Calculated properties

We ran r²SCAN on ThCr2Si2-type KNi2Se2 in I4/mmm and found that its max. atomic moment is 0.96 μ_B, its magnetic polarization J is 0.27 T, its magnitude of the spin polarisation P at the Fermi energy is 32 % and its ferromagnetic stabilization energy relative to the lowest competing magnetic order is 6 meV per magnetic atom.

We ran isotropic Eliashberg theory in PBEsol on Li4Be2GeSi in P-6m2 and found that its isotropic Migdal–Eliashberg critical temperature is 0.0 K.